Calculated properties

TaNb2WC2 (P3m1), P3m1 order with 10% unlike pairs; optB86b-vdW; density of states within about 0.4 eV of the Fermi level 0.433 states/eV per atom
HfNbGe2O8 (P-4m2, No. 115); DFT-LDA; density of states within about 0.4 eV of the Fermi level 0.174 states/eV per atom
TaW3S2Se6 (Pm); PBE+D3(BJ); density of states within about 0.4 eV of the Fermi level 0.253 states/eV per atom
Ti8Mo4CN3 (P-3m1); DFT (PBE); density of states within about 0.4 eV of the Fermi level 0.898 states/eV per atom
YRu4Al8 (I4/mmm, No. 139), lattice parameters set to YFe4Al8 values; DFT (PBE); density of states within about 0.4 eV of the Fermi level 0.651 states/eV per atom
RhIn3 (P42/mnm, No. 136); DFT-LDA; density of states within about 0.4 eV of the Fermi level 0.303 states/eV per atom
W2GeSi3 (Pm, No. 6), uniaxial strain ∥ [001]: -3%; DFT-LDA; density of states within about 0.4 eV of the Fermi level 0.159 states/eV per atom
TaV3O8 (Amm2, No. 38), uniaxial strain ∥ [010]: +0.5%; r2SCAN meta-GGA; density of states within about 0.4 eV of the Fermi level 0.293 states/eV per atom; spin polarisation near the Fermi level 99.91 %; largest spin moment on one atom 1.693 μB
TiMo2NiGe8 (Pm, No. 6); DFT (PBEsol); density of states within about 0.4 eV of the Fermi level 0.368 states/eV per atom
TiNbN2 (P4/mmm, No. 123); DFT-LDA; density of states within about 0.4 eV of the Fermi level 0.453 states/eV per atom
TaCo (Pm-3m, No. 221); DFT (PBEsol); density of states within about 0.4 eV of the Fermi level 1.097 states/eV per atom; largest spin moment on one atom 1.024 μB
Pd2CuIn (P3m1, No. 156); DFT (PBEsol) (remark: doubtful); density of states within about 0.4 eV of the Fermi level 0.759 states/eV per atom